Calculated properties

compound; symmetry; system; method; remark; result
gas-phase reaction BiMe2Ph → BiMe2 + Ph; -; -; CCSD(T)//PBE0-D3(BJ); not checked against measurements; ΔH_diss(298 K) of the bond 260.0 kJ/mol
the aqueous equilibrium [Ga(H2O)6]³⁺ + CH3O3S⁻ ⇌ [Ga(CH3O3S)(H2O)5]²⁺ + H2O; -; ligand, in any protonation state: methanesulfonate; LC-ωPBE-D3(BJ)/SMD//B3LYP-D4 with no outer waters; "the same calculation in ωB97M-V/SMD missed its lab check; the method's mean absolute error on like measurements is 8.8 log units"; log10 of the association constant at 25 °C 5.0
CH₂CHCH₂ overlayer on CoSi(100) with both Co and Si exposed; -; 1.17 nm² cell; rev-vdW-DF2; "not checked against measurements; a forced packing, past saturation"; average formation energy per adsorbate with respect to CH₄ and H₂ gases, 7.7 adsorbates/nm² 3.36 eV
bare Mo(110); -; "bis(tert-butylimido)bis(dimethylamido)molybdenum adsorbed on a full inhibitor layer of trimethoxy(propyl)silane (bound by Si(nPr)(OMe)3 → SiC5H13O2* + CH2O* + ½ H2; 2.0 per nm²), less one molecule per cell,, 1.54 nm² cell"; r2SCAN+rVV10; it binds more strongly between the inhibitors; "shortest H–Mo distance between the molecule and the surface (H in the molecule, Mo in the surface) 2.29 Å; vertical distance of the precursor's Mo above the undisturbed layer's highest heavy atom 0.5 Å; net charge of the adsorbed molecule by Bader charge analysis -0.02 e"
bare Ru(0001); -; "reaction HfCp(NMe2)3 → C11H22HfN3* + H* (by C-H scission; HfCp(NMe2)3 = (cyclopentadienyl)tris(dimethylamido)hafnium) at a full inhibitor layer of HCOOH (bound by HCOOH → CHO2* + ½ H2; 7.6 per nm²), 1.57 nm² cell"; r2SCAN+rVV10; "not checked against measurements; a product has no bond to the surface, and might desorb; the inhibitors move aside, over an unknown barrier"; ΔE_rxn (separated reactants → adsorbed products) 0.02 eV
Ge(001)-2×1:H (otherwise fully H-covered) at −1.5% in-plane strain; -; reaction Cl* + H* → HCl(g) (recombinative desorption) with one atom from each of two neighbouring top atoms that aren't dimerised (GeH-Cl and GeH-H), 2.48 nm² cell; transition-state theory on rev-vdW-DF2//r2SCAN+rVV10; "r2SCAN+rVV10 missed its lab check on barriers; a lower path may exist"; "log10 of the rate constant in s⁻¹ at 300 °C -0.7; log10 of the rate constant in s⁻¹ at 400 °C 1.4; log10 of the rate constant in s⁻¹ at 500 °C 2.9"
He–B pair (neutral atoms, isolated); -; lowest electronic state found, relative to the separate atoms; scalar-relativistic CCSD(T); not checked against measurements; "interatomic potential at 0.25 Å 217.4 eV; interatomic potential at 0.3 Å 153.4 eV; interatomic potential at 0.35 Å 110.2 eV; interatomic potential at 0.4 Å 80.05 eV; interatomic potential at 0.45 Å 58.71 eV; interatomic potential at 0.5 Å 43.34 eV"
a-InGaZnO (In:Ga:Zn = 2:1:2); -; random O atom, defect-free; r2SCAN with half a core hole; "such values missed their lab check; a learned potential made the glass"; "O K-edge onset (σ = 0.25 Mb, 1 eV broadening, calibrated to expt. ZnO peak, avg. of 32 sites) 531.85 eV; minimum O K-edge absorption onset over 32 sites (cross-section threshold 0.25 Mb, 1 eV broadening, calibrated to the measured ZnO peak) 530.82 eV; oxygen K-edge X-ray absorption threshold, highest of 32 sites, taken where the cross section reaches 0.25 Mb with 1 eV broadening and calibration against the measured peak of ZnO 533.02 eV; 1σ spread in the O K-edge onset energy across 32 sites 0.59 eV; average O K-edge XAS onset for the 4 atoms with 2 Ga and 1 Zn nearest neighbors (σ_abs = 0.25 Mb, 1 eV broadening, calibrated against the measured peak of ZnO) 532.65 eV; average O K-edge XAS onset for the 3 atoms with 1 Ga and 3 Zn nearest neighbors (σ_abs = 0.25 Mb, 1 eV broadening, calibrated against the measured peak of ZnO) 532.64 eV"
hydroxylated β-Ga2O3(010), with 5.8 terminal OH and 5.8 bridging OH per nm²; -; "C atom (in C2H5S; bonded to 3 H and C) of the adsorbed product of the step OH* + EtSH → SEt* + H2O, coverage 0.73 per nm²"; PBEsol ΔSCF on r2SCAN+rVV10 geometries; "not checked against measurements; the product may have lower forms"; C 1s CLS (reference: C bonded to 3 H and C in gas-phase C2H5SH) -1.16 eV
gas-phase dissociative electron attachment e⁻ + InMe(SMe) → InMe + SMe⁻; -; -; r2SCAN-D4//ωB97X-D3(BJ); not checked against measurements; thermochemical onset at 0 K -0.01 eV
gas-phase electron-impact dissociative ionization C₂H + e⁻ → H⁺ + C2 + 2e⁻; -; parent molecule: ethynyl radical; PBE0-D3(BJ)//ωB97X-D3(BJ); not checked against measurements; thermochemical onset at 0 K 18.58 eV
amorphous Ta₂O₅ surface with an OH density of 4.7 nm⁻²; -; "H2 adsorbed on a full inhibitor layer of butylphosphonic acid (bound by BuPO3H2 + OH* → PC4H10O3* + H2O; 4.7 per nm²), 1.27 nm² cell"; HSE06-D3(BJ)//r2SCAN+rVV10; "r2SCAN+rVV10 missed its lab check on layers' densities and losses; one patch of a glass that a learned potential made; the reference surface relaxed to a lower form; the slab has a lower form"; E_ads of the molecule (negative = bound) -0.17 eV
amorphous-phase AlOF; -; reaction Al* + 3 F* + Sn(acac)2(g) → Al vacancy + AlF2(acac)(g) + SnF(acac)(g) at a top Al atom (originally bonded to 4 F and 2 O), in a rebuilt form of the surface, 1.39 nm² cell; ωB97M-V//r2SCAN+rVV10; "r2SCAN+rVV10 missed its lab check on which materials etch; one site of one small amorphous model"; overall ΔE per removed atom 4.04 eV
gallium nitride; P6₃mc, No. 186; Ni_i at the mixed-type threading dislocation (b = a+c), Burgers vector 1/3⟨11-23⟩, line along [0001], glide plane (1-100), lowest core structure found, one defect per 10.4 Å of line; HSE06 on r2SCAN geometries; "the same calculation in r2SCAN missed its lab check in Si; the core shifts or is rebuilt, so it depends on the defects' spacing; may not be converged with the cell's size; the clean core glided as it trapped holes"; "defect–dislocation binding energy at E_F = E_V + 1 eV, positive for attraction 3.86 eV; defect–dislocation binding energy at E_F = E_V + 2.79 eV, positive for attraction 5.03 eV"
dissociative electron attachment to gas-phase CCl₃Br yielding Cl⁻ and CCl₂Br; -; -; B2GP-PLYP-D3(BJ)//ωB97X-D3(BJ); not checked against measurements; thermochemical onset at 0 K -0.70 eV
polar o-ZrO₂ with 6.25% of the cations replaced by Al and 1.56% of the O sites left vacant as compensation; -; (001) film at -1% biaxial strain, one quasi-random Zr30Al2O63 cell; GGA-PBEsol; not checked against measurements; "a-axis lattice constant 5.188 Å; unit-cell dimension along the b axis 4.983 Å; c-axis lattice parameter 5.088 Å"
gaseous PMe2(iPr); -; name: isopropyldimethylphosphine; ωB97X-D3(BJ); -; "distance from the P centre to the nearest ligand C atom 1.840 Å; largest P–C separation between centre and ligand 1.855 Å; min ∠C-P-C 99 °; widest C–P–C angle 100 °"
beta-Si3N4; P63/m; Ge on Si's site next to P on Si's site, charge -1, atom: Ge with 4 N at 1.82 to 1.86 Å, part of the defect; PBEsol ΔSCF on r2SCAN geometries; such values missed their lab check; Ge 2p core-level shift with respect to Ge_Si in the 0 charge state -0.45 eV
CH₃CH(CH₃)NCHCHNC(CH₃)CH₃(ads) → CH₃CH(CH₃)NCHCHNC(CH₂)CH₃(ads) + H(ads) on CoAl(110) with mixed Al/Co termination; -; -; harmonic transition-state theory on RPBE//rev-vdW-DF2; the program warned about an electronic state; "log10 of the forward rate constant in s⁻¹ at 200 °C 6.7; log10 of the forward rate constant in s⁻¹ at 300 °C 7.9; log10 of the forward rate constant in s⁻¹ at 400 °C 8.8; log10 of the backward rate constant in site⁻¹ s⁻¹ at 300 °C and unit coverages 2.5"
amorphous HfO2 with 6.7 OH per nm²; -; "reaction O-H* + HfCp2Me2 → O-Hf(C5H5)2Me* + CH4 (HfCp2Me2 = bis(cyclopentadienyl)dimethylhafnium) at a full inhibitor layer of (dimethylamino)trimethylsilane (bound by SiMe3(NMe2) + H* → SiC3H9* + C2H7N; 2.5 per nm²), less one molecule per cell,, 1.19 nm² cell, gas at 10 Pa"; transition-state theory on rev-vdW-DF2//r2SCAN+rVV10; "not checked against measurements; one patch of a glass that a learned potential made; with estimated vibrations"; "log10 of net reaction events per site per second at 150 °C, disregarding competing reactions -6.2; log10 of net reaction events per site per second at 250 °C, disregarding competing reactions -5.5; log10 of net reaction events per site per second at 350 °C, disregarding competing reactions -5.0"
a Ge dangling bond (backed by two Ge and one O) near the interface of GeO2 on Ge(001); -; 0.9 Å into the Ge from interface 1, total charge 0, reaction: Ge-H → bare Ge + H in a nearby bond; r²SCAN; "one path at one site in one model; not checked against measurements"; energy of the final state relative to the initial state 1.25 eV
gas-phase dissociation AlH3(thf) → AlH2(thf) + H; -; thf: tetrahydrofuran; PBE0-D3(BJ)//ωB97X-D3(BJ); not checked against measurements; dissociation energy at 0 K 3.49 eV
zinc oxide; -; (Cu_Zn–Hᵢ) defect complex, charge +1, spin 1/2, about Cs symmetry, nucleus: Zn with 4 O at 1.96 to 1.98 Å, 3.37 Å from the atom with the most spin, mean of 2 alike; r2SCAN on HSE06 geometries; -; "⁶⁷Zn electric quadrupole coupling e²qQ/h 5.64 MHz; net spin within the atom's Voronoi cell 0.002 electrons"
the gas-phase reaction Cu(Me-amd) + H2O → Cu(OH) + HMe-amd; -; Me-amd: N,N'-dimethylacetamidinato; PBE0-D3(BJ); not checked against measurements; "ΔrH(298 K) 41.6 kJ/mol; ΔS(298 K, 1 bar) for the reaction 14 J/(mol K)"